First-principles data

HSEsol predicts that the (101) surface of Pt3Cu4 in I4/mmm (8.2 Å film) has a theoretical Eg of 0.00 eV.
PBEsol gives the point defect Ag_Si (site 2 of 5) in 15R-SiC in No. 160 (1 of 20 replaced) a cell spin magnetic moment of 0.901 μ_B and a maximum local spin moment of 0.154 μ_B.
sX-LDA predicts that Au1 Cl1 Cs1 Rb1(112̄0) surface in No. 160 (14.4 Å thick film) has an electron affinity (EA) of 2.09 eV.
HSE06 gives Ga1 La4 Zn3(112̄0) surface in No. 166 (7.8 Å thick film) a density of states within about 0.2 eV of the Fermi energy of 0.596 states/eV per atom.
r2SCAN+D3(BJ)-ATM predicts that a neutral Ga vacancy in Mo6PtGa in Pm-3 (32-atom cell) has a density of states within about 0.4 eV of the Fermi energy of 0.763 states/eV per atom.
SevenNet-0 (machine-learned potential) predicts that the point defect Pd_Ti⁰ (site 1 of 2) in Pd3 Pt3 Ti2 in No. 194 (48-atom supercell, elemental reference states) has an energy of formation of 2.45 eV.
r2SCAN predicts that the point defect Cd_Ti (site 2 of 2) in Al3 Ti1 in No. 139 (12.5% Cd substitution) has a density of states within about 0.4 eV of the Fermi energy of 0.334 states/eV per atom.
HISS gives H6 Mn1 Na1 Rb2 in No. 164 a magnetic moment of 0.20 μB/atom.
r2SCAN+D3(BJ) predicts that O3 Sr1 in No. 41 has a V/N of 14.1 Å^3/atom.
PET-MAD-S 1.6 (machine-learned potential) gives the (110) surface of V2MoSi in Ama2 (5.8 Å film) a surface energy σ of 2.86 J/m^2.
SevenNet-l3i5 (machine-learned potential) predicts that O7 Rh1 Y3 in No. 20 has a θD from elastic constants of 429.1 K.
B1WC gives the point defect Ge_P in Ag2 Ba1 P2 Sr1 in No. 164 (1 of 8 replaced) (remark: doubtful) a cell spin magnetic moment of 0.000 μ_B and a maximum local spin moment of 0.000 μ_B.
PBEsol predicts that P2 Pd1 Rh1 Sr1 in No. 119 has a softest optical mode frequency at q = 0 (negative if unstable) of 85.44 cm^-1.
PBEsol predicts that Mo1 Si4 V1 in No. 67 has a formation energy from the elements of -0.57 eV atom⁻¹.
LDA predicts that Ta substituting for Sc (site 2 of 2) in Y3ScO6 in R-3 (1 in 4) (remark: doubtful: it includes the strain energy of another functional's geometry) has an energy of substitution of 5.11 eV.
LDA predicts that the point defect Sb_Sc⁰ (13-fold site) in Co1 Sb1 Sc4 in No. 15 (24-atom supercell, elemental reference states) (remark: doubtful: it includes the strain energy of another functional's geometry) has an energy of formation of -1.79 eV.
r2SCAN predicts that Ta5V3Mo4Os4 in P-43m has a mass density of 14.81 g/cm³, a ⟨dNN⟩ of 2.702 Å, a cell length a of 6.274 Å, an average nearest-neighbor distance around Ta (CN = 8) of 2.722 Å and an average nearest-neighbor distance around V (CN = 8) of 2.709 Å.
r2SCAN gives Ag1 Ni8 Pd1 Sr2 in No. 187 (remark: doubtful) a magnetic moment of 0.38 μB/atom.
PBEsol predicts that C1 Cr3 Ga1(110) surface in No. 63 (5.4 Å thick film) (remark: doubtful) has a theoretical Eg of 0.00 eV.
r2SCAN+rVV10 predicts that the point defect Pb_Ga (site 1 of 4) in Ga6 P5 Sb1 in No. 8 (1 of 18 replaced) has an energy of substitution of 1.74 eV.
vdW-DF-cx gives Pb substituting for Ru (site 1 of 2) in Ru2Si in Pnma (12.5% Pb) a density of states within about 0.4 eV of the Fermi energy of 0.680 states/eV per atom.
HSE06+D3 predicts that a nanosheet of Hf1 Pt1 Se6 Sn1 in No. 8 (thickness 1 layer) has an energy of cleavage of 0.25 J/m^2.
DD-r2SCANH predicts that Br substituting for O in Sn2CN2O in Pccn (1 in 8) has a theoretical energy gap between occupied and unoccupied states of 1.411 eV, a cell spin magnetic moment of 1 μ_B and a maximum local spin moment of 0.072 μ_B.
LDA gives Ge4 Pd3(112̄0) surface in No. 166 (7.9 Å thick film) (remark: doubtful: it includes the strain energy of another functional's geometry) a surface energy σ of 1.21 J/m^2.
HSE06+D3 gives a nanosheet of S1 Sb2 Se2 in No. 160 (number of layers: 3) (remark: doubtful) an electron affinity (EA) of 5.72 eV.
r2SCAN0 predicts that the point defect V_O⁰ (5-fold site) in Fr2 O4 Ta1 Tl1 in No. 44 (periodic cell with 32 atoms) has a theoretical energy gap between occupied and unoccupied states of 3.028 eV.
HSE03 gives the (001) surface of RuO2 in C2/m (10.8 Å film) (remark: doubtful: it includes the strain energy of another functional's geometry) a surface energy σ of 1.06 J/m^2.
LDA predicts that Fe2 Pt3(100) surface in No. 43 (9.2 Å thick film) has a workfunction of 5.60 eV.
MACE-MPA-0 (machine-learned potential) gives the point defect V_Ti⁰ (next to 3 C and 3 N) in C2 Cr2 N3 Ti3 in No. 166 (40-atom supercell, elemental reference states) an energy of formation of 4.80 eV.
PBEsol predicts that Ba2 In1(100) surface in No. 62 (15.7 Å thick film) has a surface energy σ of 0.48 J/m^2.
HISS gives Pt2 Rh1 Ti3(101) surface in No. 123 (10.9 Å thick film) (remark: doubtful: it includes the strain energy of another functional's geometry) a surface energy σ of 2.18 J/m^2.
r2SCAN predicts that the point defect V_Si⁰ in Al6 Co1 Si2 in No. 157 (27-atom supercell, elemental reference states) has an energy of formation of 1.33 eV.